Calculated properties

* Hf$_{2}$ZrS$_{3}$Se$_{3}$ [Cm], free-standing 2D crystal, 2 monolayers: HSE06@PBE theoretical band gap 1.42 eV
* Zn$_{4}$ZrP$_{2}$As$_{2}$ [P4/mmm]: DFT (PBE) electronic density of states near the Fermi level (within about 0.4 eV) 0.175 states/eV per atom, polycrystalline shear modulus in the Voigt-Reuss-Hill approximation 35.66 GPa, polycrystalline Young's modulus (Hill) 92.54 GPa, C$_{11}$ 134.2 GPa, C$_{12}$ 40.23 GPa, C$_{13}$ 45.78 GPa
* face-centered cubic ruthenium, (001) surface plane, 9.4 Å slab: PBE+SOC electronic density of states near the Fermi level (within about 0.2 eV) 1.447 states/eV per atom
* LiGaSSe [Pmn2$_{1}$], Hg replacing Ga (HgGa), sublattice concentration 1/8: DFT (PBEsol) (remark: doubtful: the moment doesn't fit the electron count, so bands are partly filled on this k-mesh) total spin moment m$_{s}$ of the cell 0.555 μ_B, highest spin moment of any atom 0.081 μ_B